First-principles data

| Compound | Space group | System | experiment | Theory | Remark | Result |
|---|---|---|---|---|---|---|
| OSc6Sn2 | - | (0001) slab, ~10 Å thick, indexed on the ordered crystal's axes, outermost Sc replaced by Ga | - | r²SCAN | - | WF 3.9 eV |
| In2IrMg4Ni | P-6m2 | Al_Mg defect (next to 3 In, 3 Ir, 4 Mg and 1 Ni), 6.25% Al doping | - | PBEsol | - | density of electronic states g(E) within roughly 0.4 eV on either side of the Fermi level 0.449 states/eV per atom |
| AgAuNi2Sn4 | C2/m | (010) face, 8.2 Å thick | - | BEEF-vdW | - | density of electronic states g(E) within roughly 0.2 eV on either side of the Fermi level 0.665 states/eV per atom |
| Co2Ga5La | Immm | (010) face, 13.7 Å thick | - | r²SCAN | - | E_surf 1.4 J m⁻² |
| As2BaPt2 | I4/mmm | - | - | vdW-DF3-opt2 | - | density of electronic states g(E) within roughly 0.2 eV on either side of the Fermi level 0.539 states/eV per atom |
| Hf2Mg3N6Ti | C2/m | (100) face, 19.8 Å thick | - | HSE06 | - | theoretical Eg^dir 1.925 eV |
| Br6Ca2Mn | - | Se_Br defect (next to 2 Ca and 1 Mn) in a sheet, site fraction 1/18 | - | HSE06 | - | electron affinity χ 5.7 eV |
| AlAu2Mg3Y3 | P-62m | - | - | WC | - | density of electronic states g(E) within roughly 0.4 eV on either side of the Fermi level 0.655 states/eV per atom |
| Al3CuTi4 | P3m1 | Ga_Al defect (next to 9 Al and 3 Cu), site fraction 1/12 | - | GAM | - | substitutional energy -0.2 eV |
| Al2Cu | P2_1/m | (010) face, 7.0 Å thick | - | r²SCAN | - | WF 4.2 eV |
| Be2HgS4Zn | Cm | (010) face, 9.2 Å thick | - | r²SCAN | - | electron affinity χ 3.6 eV |
| Al4Ni2PtRu | P4/mmm | - | - | HISS | - | density of electronic states g(E) within roughly 0.4 eV on either side of the Fermi level 0.254 states/eV per atom |
| Zr3CN2 | P-6m2 | Cl substituting for C, 1 in 6 | - | PBEsol | - | density of electronic states g(E) within roughly 0.4 eV on either side of the Fermi level 0.274 states/eV per atom |
| AuIn2 | Fm-3m | Ag_In defect, 12.5% Ag doping | - | HSEsol | - | density of electronic states g(E) within roughly 0.4 eV on either side of the Fermi level 0.331 states/eV per atom |
| Au3BrCl2Te6 | P1 | - | - | LDA | doubtful: it includes the strain energy of another functional's geometry | mixing enthalpy with respect to Cm AuTe2Cl and Cm AuTe2Br 2.602 meV atom⁻¹ |
| CsMgI3 | P63/mmc | (10-10) surface, 21.1 Å film | bulk CsMgI3 (CsNiCl3 type, P63/mmc): band gap = 4.8 eV (approximate value) | LDA | - | theoretical band-gap energy 3.1 eV |